1. C8H10Cl6Mo2O5S (P-1): r2SCAN+rVV10 mean atoms-in-molecules (AIM) charge on Mo 2.18 e, mean atoms-in-molecules (AIM) charge on H 0.08 e, mean atoms-in-molecules (AIM) charge on C 0.01 e, mean atoms-in-molecules (AIM) charge on O -1.08 e, mean atoms-in-molecules (AIM) charge on S 3.22 e, mean atoms-in-molecules (AIM) charge on Cl -0.51 e